Calculated properties

Crystal; Symmetry; System; measured; Theory; Remark; Specific surface energy [J/m2]
MoTaCN (11-20); P-6m2, hexagonal; film 7.2 angstroms in thickness; -; GGA-PBE; doubtful: it includes the strain energy of another functional's geometry; 1.20
lautite (CuAsS); Pnma; (001) surface, 10.7 Å film; -; r²SCAN; -; 1.05
SiC (carborundum); P6_3/mmc, hexagonal; (10-10) slab, film 9.9 angstroms in thickness; SiC (phase not stated): mean surface energy = 2.8 J/m² (ceramic); PBE+D3; doubtful: it includes the strain energy of another functional's geometry; 3.49
ZnTe (zinc telluride); -; (110) slab, film 8.7 angstroms in thickness; surface energy = 0.56 J/m² ((110) face, fracture energy, fracture experiments); MACE-MPA-0+D3(BJ) (machine-learned potential); -; 0.40
Na3PN2O6 (010); Imm2, orthorhombic; film 10.5 angstroms in thickness; -; SevenNet-l3i5 (machine-learned potential); -; 0.23
SnFe3 (0001); P6_3/mmc, hexagonal; film 8.5 angstroms in thickness; -; WC; doubtful: it includes the strain energy of another functional's geometry; 1.80
ThCr2Si2-type Rh2BaAs2 (101); -; film 7.7 angstroms in thickness; -; PET-OMAD-S (machine-learned potential); -; 0.90
In3P2Sb; P3m1; (11-20) surface, 4.4 Å film; -; DFT-LDA; doubtful: it includes the strain energy of another functional's geometry; 0.50
L10 NiCu; P4/mmm; (110) surface, 7.0 Å film; -; GGA-PBEsol; -; 2.23
CrB-type YGe (100); Cmcm, orthorhombic; film 8.6 angstroms in thickness; -; GGA-PBEsol; doubtful: it includes the strain energy of another functional's geometry; 1.68
Gd2O2Se (gadolinium oxyselenide); I4/mmm, tetragonal; (101) slab, film 10.9 angstroms in thickness; -; GGA-PBEsol; -; 0.91
Li3Bi (trilithium bismuthide); P6_3/mmc, hexagonal; (0001) slab, film 8.5 angstroms in thickness; -; PBE+D3(BJ); -; 0.56